Computed values

At the SevenNet-l3i5 (machine-learned potential) level, YbPt5 [Cm, #8] ((001)-plane biaxial strain: -2%) (remark: doubtful: the cells may differ in a second way, such as a distortion that only some of them made, so their differences needn't come from the stated change) shows a strain energy of -9.235 meV/atom and a mean in-plane normal stress in the tension-positive convention of -5.923 GPa.
According to MACE-MPA-0 (machine-learned potential), Al4B3P3As4 [R3m] (+0.75% uniaxial strain along [0001]) has a strain energy of 0.410 meV/atom and an applied uniaxial stress (σ > 0 for tension) of 0.933 GPa.
At the PET-MAD-S 1.6 (machine-learned potential) level, Ta3MoN2 [P3m1, #156] ((0001)-plane biaxial strain: +3%) shows a strain energy of 23.73 meV/atom and a mean in-plane normal stress in the tension-positive convention of 9.341 GPa.
According to PBEsol, Ba2TiSnO6 [P4/mmm, #123] (under +1.8% shear between [001] and [110]) has a strain energy of 1.464 meV/atom and a shear stress σs of 1.957 GPa.
According to PBEsol, pyrite-type platinum(IV) oxide (+2.4% (111) biaxial strain, out-of-plane dimension fixed) has a strain energy of 20.13 meV/atom and a mean in-plane normal stress in the tension-positive convention of 13.31 GPa.
According to PET-OMat-S (machine-learned potential), TaTiIr10 [Pmmm, #47] ((001)-plane biaxial strain: +1%) has a strain energy of 4.639 meV/atom and a mean in-plane normal stress in the tension-positive convention of 4.934 GPa.
At the r2SCAN level, Na2ZnBr4 [Cmmm, #65] ((001)-plane biaxial strain: +2%) shows a strain energy of 2.113 meV/atom and a mean in-plane normal stress in the tension-positive convention of 0.633 GPa.
According to SevenNet-0 (machine-learned potential), Y2Pt3Pd3 [Pmmm] (+2% biaxial strain in the (001) plane) has a strain energy of 5.836 meV/atom and a mean in-plane normal stress in the tension-positive convention of 2.515 GPa.